{"formula": "orthorhombic molybdenum silicide (MoSi2)", "sg": "Fmmm, orthorhombic", "case": "substitutional Nb on the Mo site (Nb_Mo), 1-in-9 doping, with +0.75% equibiaxial strain parallel to (110)", "xc": "PBE", "electronic density of states near the Fermi level (within about 0.4 eV) [states/eV per atom]": 0.181}
{"formula": "monoclinic PdPtGeSi", "sg": "P2_1/m, monoclinic", "xc": "PBE", "electronic density of states near the Fermi level (within about 0.4 eV) [states/eV per atom]": 0.271}
{"formula": "tetragonal intermetallic Mo2CuAl5", "sg": "P4/mmm, tetragonal", "case": "substitutional Hg on the Al site (Hg_Al) (next to 6 Al, 2 Cu and 4 Mo), 5% Hg-doped", "xc": "LDA", "electronic density of states near the Fermi level (within about 0.4 eV) [states/eV per atom]": 0.228}
{"formula": "Ta3VZr4C4N4", "sg": "P3m1", "case": "Bi substituting for Ta, 1 in 6", "xc": "r2SCAN", "electronic density of states near the Fermi level (within about 0.4 eV) [states/eV per atom]": 0.493}
{"formula": "BaReO3", "sg": "Pm-3m", "case": "Nb substituting for Re, 25% Nb", "xc": "WC", "electronic density of states near the Fermi level (within about 0.4 eV) [states/eV per atom]": 0.468}
{"formula": "trigonal ordered PbGe2.5Si2.5", "sg": "P3m1, trigonal", "xc": "revPBE+D3(BJ)", "electronic density of states near the Fermi level (within about 0.4 eV) [states/eV per atom]": 0.105}
{"formula": "cubic gold antimonide (AuSb2)", "sg": "Pa-3, cubic", "case": "substitutional Pd on the Au site (Pd_Au), sublattice concentration 1/8", "xc": "PBEsol", "electronic density of states near the Fermi level (within about 0.4 eV) [states/eV per atom]": 0.412}
{"formula": "hexagonal zirconium molybdenum sulfide (ZrMoS4)", "sg": "P-6m2, hexagonal", "case": "substitutional As on the S site (As_S) (next to 3 Zr), sublattice concentration 1/16", "xc": "GFN1-xTB (tight binding)", "remark": "doubtful: it relaxed to a cell whose proportions differ from the given one's by over 8%", "electronic density of states near the Fermi level (within about 0.4 eV) [states/eV per atom]": 0.351}
{"formula": "tetragonal iridium palladium nickel germanide (IrPd2NiGe2)", "sg": "P-4m2, tetragonal", "case": "neutral antisite Ge on the Ir sublattice (Ge_Ir), 24 atoms per supercell", "xc": "PBE", "remark": "doubtful: the average over energy may be far from the value at the Fermi level itself, and can even change the other way", "electronic density of states near the Fermi level (within about 0.4 eV) [states/eV per atom]": 0.342}
{"formula": "monoclinic CSi7", "sg": "Pm, monoclinic", "xc": "PBE", "electronic density of states near the Fermi level (within about 0.4 eV) [states/eV per atom]": 0.058}
{"formula": "orthorhombic lithium cobalt nickel oxide (Li2CoNiO4)", "sg": "Imma, orthorhombic", "case": "substitutional Si on the Co site (Si_Co), sublattice concentration 1/4", "xc": "vdW-DF-C09", "electronic density of states near the Fermi level (within about 0.4 eV) [states/eV per atom]": 0.253, "spin polarisation near the Fermi level [%]": 74.99, "net magnetic moment of the simulation cell (spin only) [Bohr magnetons]": 5, "largest atomic spin magnetic moment [Bohr magnetons]": 0.974}
{"formula": "tetragonal NbTaRu2Ba4O12", "sg": "I4/mmm, tetragonal", "xc": "r2SCAN", "electronic density of states near the Fermi level (within about 0.4 eV) [states/eV per atom]": 0.210, "spin polarisation near the Fermi level [%]": -59.96, "largest atomic spin magnetic moment [Bohr magnetons]": 0.888}
{"formula": "triclinic molybdenum rhenium sulfide (MoReS4)", "sg": "P-1, triclinic", "case": "substitutional Se on the S site (Se_S) (site 3 of 4), sublattice concentration 1/16", "xc": "SCAN", "remark": "doubtful: the cells may differ in a second way, such as a distortion that only some of them made, so their differences needn't come from the stated change", "electronic density of states near the Fermi level (within about 0.4 eV) [states/eV per atom]": 0.351}
{"formula": "trigonal Ga2InP2Sb", "sg": "P3m1, trigonal", "case": "neutral P vacancy (V_P) (next to 4 Ga), 24 atoms per supercell", "xc": "WC", "remark": "doubtful: the average over energy may be far from the value at the Fermi level itself, and can even change the other way", "electronic density of states near the Fermi level (within about 0.4 eV) [states/eV per atom]": 0.202}
{"formula": "orthorhombic iron nickel silicide (Fe3NiSi2)", "sg": "Amm2, orthorhombic", "xc": "PBEsol", "electronic density of states near the Fermi level (within about 0.4 eV) [states/eV per atom]": 0.815, "spin polarisation near the Fermi level [%]": -26.70, "largest atomic spin magnetic moment [Bohr magnetons]": 1.796, "mixing energy relative to Fe2Si and Ni2Si in the I4/mmm structure [meV atom⁻¹]": 45.00}
{"formula": "hexagonal ordered Ta0.5Nb0.5C", "sg": "P-6m2, hexagonal", "xc": "PBEsol", "electronic density of states near the Fermi level (within about 0.4 eV) [states/eV per atom]": 0.423}
{"formula": "Mg2Cu3Zn", "sg": "R-3m", "xc": "PBE", "electronic density of states near the Fermi level (within about 0.4 eV) [states/eV per atom]": 0.391}
{"formula": "NbTiS4", "sg": "P-6m2", "case": "neutral Ti-on-Nb antisite, 24-atom cell", "xc": "GFN1-xTB (tight binding)", "remark": "doubtful: it relaxed to a cell whose proportions differ from the given one's by over 8%", "electronic density of states near the Fermi level (within about 0.4 eV) [states/eV per atom]": 0.809}
{"formula": "cubic manganese germanide (Mn3Ge)", "sg": "Pm-3m, cubic", "experimental value": "Mn3Ge (hexagonal, P63/mmc): ordered moment = 2 μB (for Mn, neutron diffraction)", "xc": "PBEsol", "electronic density of states near the Fermi level (within about 0.4 eV) [states/eV per atom]": 1.089, "spin polarisation near the Fermi level [%]": 47.56, "largest atomic spin magnetic moment [Bohr magnetons]": 1.678}
{"formula": "trigonal WTaSSe3", "sg": "P3m1, trigonal", "case": "neutral native Se interstitial (Se_i), 24 atoms per supercell", "xc": "MS2", "electronic density of states near the Fermi level (within about 0.4 eV) [states/eV per atom]": 0.143}
{"formula": "monoclinic barium tantalum titanium oxide (Ba3TaTi2O9)", "sg": "P2/m, monoclinic", "xc": "r2SCAN", "electronic density of states near the Fermi level (within about 0.4 eV) [states/eV per atom]": 0.195}
{"formula": "trigonal niobium vanadium carbide (NbVC)", "sg": "P3m1, trigonal", "case": "neutral vanadium vacancy (Vac_V), 27 atoms per supercell", "xc": "PBEsol", "electronic density of states near the Fermi level (within about 0.4 eV) [states/eV per atom]": 0.674}
{"formula": "cubic intermetallic Co4AlFe3", "sg": "Im-3m, cubic", "xc": "PBE", "remark": "doubtful: the average over energy may be far from the value at the Fermi level itself, and can even change the other way", "electronic density of states near the Fermi level (within about 0.4 eV) [states/eV per atom]": 0.541, "spin polarisation near the Fermi level [%]": -27.06}
{"formula": "tetragonal hafnium aluminum germanide (Hf8Al3Ge)", "sg": "P422, tetragonal", "case": "substitutional In on the Al site (In_Al) (site 2 of 3), sublattice concentration 1/6", "xc": "PBEsol", "electronic density of states near the Fermi level (within about 0.4 eV) [states/eV per atom]": 0.822}